We ran ωB97M-V//r2SCAN+rVV10 on the reaction acetone → acetone* (bound by its C and its O, with one of the surface's OH pulled off it and onto the C in the product's settled form) on amorphous Al2O3 with 7.2×10¹⁴ OH/cm² (1.11 nm² of surface per supercell) (remark: r2SCAN+rVV10 missed its lab check on barriers; a lower path may exist; includes a surface proton's move; one patch of a glass that a learned potential made; the slab has a lower form) and found that its barrier height measured from the adsorbed state is 1.19 eV.
We ran rev-vdW-DF2//r2SCAN+rVV10 on the reaction MoO2(acac)2 → MoO2(acac)* + acac* (MoO2(acac)2 = bis(acetylacetonato)dioxomolybdenum) on amorphous WO3 slab with a surface OH density of 4.1 per nm², modeling the native oxide on tungsten (1.46 nm² of surface per supercell) (remark: r2SCAN+rVV10 missed its lab check on barriers; a higher saddle may lie on the way; an approximate top, which may be no true saddle; one patch of a glass that a learned potential made) and found that its barrier height measured from the adsorbed state is 0.89 eV and its E_TS relative to the separated reactants is -0.42 eV.
We ran HSE06-D3(BJ)//r2SCAN+rVV10 on the reaction Si3H8 → SiH(SiH3)2* + H* on amorphous HfO2 with 6.7×10¹⁴ OH/cm² (1.19 nm² of surface per supercell) (remark: r2SCAN+rVV10 missed its lab check on barriers; one patch of a glass that a learned potential made) and found that its barrier height measured from the adsorbed state is 1.15 eV and its E_TS relative to the separated reactants is 0.11 eV.
We ran optB88-vdW//r2SCAN+rVV10 on the reaction MoCl5 → MoCl4* + Cl* on bare TaN(100) (cubic, distorted) (1.54 nm² of surface per supercell) (remark: r2SCAN+rVV10 missed its lab check on barriers; from a constrained structure, not a true saddle; includes a rearrangement of the surface; its electronic state is in doubt; the ideal slab's distortion is peculiar to this cell) and found that its barrier height measured from the adsorbed state is 0.74 eV.
When the reaction N-H* + HfCl4 → N-HfCl3* + HCl on NH2/H-terminated Si(100)-(2×1) (one of each per dimer, all NH2 on the same side of the dimer row) (1.18 nm² of surface per supercell) is calculated with r2SCAN+rVV10 (remark: this method missed its lab check on barriers), the barrier height measured from the adsorbed state is 1.20 eV and the E_TS relative to the separated reactants is -0.63 eV.
We ran rev-vdW-DF2//r2SCAN+rVV10 on the reaction [C11H26NSi]* + Hf(NMe2)4 → NMe2* + [C11H26NSi]Hf(NMe2)3* (Hf(NMe2)4 = tetrakis(dimethylamido)hafnium) at a full inhibitor layer of (dimethylamino)dimethyl(octyl)silane (bound by SiMe2(nOct)(NMe2) → SiC11H26N* + CH3*; 1.3 per nm²) on clean (110) facet of W (1.48 nm² of surface per supercell) (remark: not checked against measurements; from a constrained structure, not a true saddle; its electronic state is in doubt) and found that its barrier height measured from the adsorbed state is 2.84 eV.
We ran r2SCAN+rVV10 on the reaction Hf(MeCp)2Me(OMe) → Hf(MeCp)2(OMe)* + Me* (Hf(MeCp)2Me(OMe) = methoxo(methyl)bis(methylcyclopentadienyl)hafnium) on bare C54-TiSi2(001) (1.57 nm² cell) (remark: this method missed its lab check on barriers; a lower, reacted state exists; the saddle may be that of another motion; the slab has a lower form) and found that its barrier height measured from the adsorbed state is 0.32 eV.
When the reaction C8H20NSi* + H2O → SiMe2(nBu)(NMe2) + OH* at a full inhibitor layer of butyl(dimethylamino)dimethylsilane (bound by SiMe2(nBu)(NMe2) → SiC8H20N* + ½ H2; 1.3 per nm²) on bare Cu(111) (1.48 nm² cell) is calculated with rev-vdW-DF2//r2SCAN+rVV10 (remark: r2SCAN+rVV10 missed its lab check on layers' densities and losses), the barrier height measured from the adsorbed state is 1.20 eV, the E_TS relative to the separated reactants is 0.83 eV, the ΔE, separated reactants → adsorbed products is -0.62 eV, the ΔE_rxn (separated reactants → separated products) is 0.38 eV and the ΔE_des (gaseous product) is 1.00 eV.
We ran RPBE//r2SCAN+rVV10 on the reaction Hf(MeCp)2Me2 → Hf(MeCp)Me2* + MeCp* (Hf(MeCp)2Me2 = dimethylbis(methylcyclopentadienyl)hafnium) on TiN(100) (clean surface) (1.78 nm² of surface per supercell) (remark: r2SCAN+rVV10 missed its lab check on barriers) and found that its barrier height measured from the adsorbed state is 1.80 eV and its E_TS relative to the separated reactants is 2.39 eV.
We ran ωB97M-V//r2SCAN+rVV10 on the reaction CCTBA → Co2(CO)5(C6H10)* + CO (CCTBA = dicobalt hexacarbonyl tert-butylacetylene) on amorphous Si3N4 with 4.3 NH2 and 4.3 NH per nm² (1.16 nm² cell) (remark: r2SCAN+rVV10 missed its lab check on barriers; a lower, reacted state exists; its edge-sharing tetrahedra may be unusually reactive; its electronic state is in doubt; one patch of a glass that a learned potential made; the adsorbed and transition states count from slightly different forms of the surface; the reference surface relaxed to a lower form; the slab has a lower form) and found that its barrier height measured from the adsorbed state is 1.24 eV.
When the reaction C2H5O* + H2O → EtOH + OH* at a full inhibitor layer of ethanol (bound by EtOH → C2H5O* + ½ H2; 4.2 per nm²) on clean (111) facet of Pt (1.67 nm² of surface per supercell) is calculated with rev-vdW-DF2//r2SCAN+rVV10 (remark: r2SCAN+rVV10 missed its lab check on layers' densities and losses; other bonds change too), the barrier height measured from the adsorbed state is 1.38 eV, the E_TS relative to the separated reactants is 0.76 eV, the ΔE, separated reactants → adsorbed products is -0.09 eV, the ΔE_rxn (separated reactants → separated products) is 0.65 eV and the ΔE_des (gaseous product) is 0.74 eV.
When the reaction Ge-H* + Ru(dmbd)(CO)3 → Ge-Ru(CO)3(dmbd·H)* (Ru(dmbd)(CO)3 = tricarbonyl(2,3-dimethylbutadiene)ruthenium) on Si0.5Ge0.5(100)-(2×1):H (1 H per dimer atom) (1.22 nm² of surface per supercell) is calculated with r2SCAN+rVV10 (remark: this method missed its lab check on barriers; one random arrangement of the alloy; the saddle may be that of another motion), the barrier height measured from the adsorbed state is 1.39 eV and the E_TS relative to the separated reactants is 0.82 eV.